Task: estimate the DFT-r2SCAN result for CaZr2N2 [P-3m1].
Answer: volume per atom 15.8 Å3/atom

Task: estimate the DFT-r2SCAN result for tetragonal SnCs [P4_2/nmc].
Answer: calculated density 4.52 g/cm3, decomposition energy (negative if stable) 77 meV/atom and cohesive energy 2.31 eV per atom

Q: What does AFQMC on cohesion (against r2SCAN) give for NaMgBO3 [C2/c]?
A: The AFQMC correction to E_coh is -0.05 eV per atom.

When BaSiO3 (P212121) is measured, the formation enthalpy is -1623.6 kJ/mol (298 K).
Task: estimate the DFT-PBE result for rhombohedral BaSiO3 [R-3m].
Answer: enthalpy of formation -2.71 eV per atom